{"formula": "amorphous GaZnO_x (Ga/Zn = 1/2)", "case": "O atom (bonded to 1 Ga and 3 Zn; to 1 Ga and 2 Zn without the defect; 3.33 Å from the defect) at an O vacancy holding one H (charge -1; as H on metal; the missing O was bonded to 1 Ga and 2 Zn; nearest metals Zn at 1.5 Å, Ga at 1.6 Å, Zn at 1.9 Å, Ga at 3.2 Å and Zn at 3.2 Å)", "xc": "HSE06 on r²SCAN geometries", "remark": "such values missed their lab check; a learned potential made the glass; metals trap two of the electrons, and in HSE06 such forms are almost never as stable as charge +1", "¹⁷O C_Q [MHz]": 3.16}
{"formula": "amorphous InZnO_x (In/Zn = 2/1)", "case": "O atom (of a hydroxyl; neighbours Zn at 1.91 Å (which has 4 O), In at 2.29 Å (6 O); H at 0.974 Å; 0.97 Å from the defect) at an O vacancy holding two H (charge +2; as one H on metal and a hydroxyl; the missing O was bonded to 4 In; nearest metals In at 2.1 Å, In at 2.3 Å, In at 2.3 Å, In at 2.7 Å and Zn at 3.7 Å)", "xc": "r²SCAN", "remark": "such values missed their lab check; a learned potential made the glass; the sign means little, as η is near 1", "¹⁷O C_Q [MHz]": 5.62, "quadrupolar asymmetry parameter η_Q": 0.94}
{"formula": "amorphous InZnO_x (In/Zn = 5/1)", "case": "O atom (bonded to 1 In and 3 Zn; 3.23 Å from the defect) at interstitial H (charge +1; as a hydroxyl; nearest metals Zn at 2.4 Å, In at 2.7 Å, In at 2.8 Å, In at 3.0 Å and In at 3.5 Å)", "xc": "HSE06 on r²SCAN geometries", "remark": "such values missed their lab check; a learned potential made the glass", "¹⁷O C_Q [MHz]": -2.38}
{"formula": "In-Ga-Zn oxide (amorphous, 2:1:3 metal atomic ratio)", "case": "O atom (bonded to 2 In, 1 Ga and 1 Zn; to 1 In, 1 Ga and 1 Zn without the defect; 3.76 Å from the defect) at interstitial H (charge -1; as a hydroxyl; nearest metals Ga at 2.3 Å, Zn at 2.6 Å, Ga at 2.6 Å, In at 2.8 Å and In at 2.8 Å)", "xc": "HSE06 on r²SCAN geometries", "remark": "such values missed their lab check; a learned potential made the glass; metals trap two of the electrons, and in HSE06 such forms are almost never as stable as charge +1; includes a lasting rearrangement of the glass", "¹⁷O C_Q [MHz]": 1.33}